When VMoGeSi$_{3}$ (space group Amm2) (P = 4.5 GPa) is calculated with PET-OMAD-S (machine-learned potential), the volume is 13.0 Å³/atom.